According to HSE, gadolinium manganese gallium sulfide (Gd3MnGaS7) (P6_3) has a calculated band-gap energy of 2.80 eV.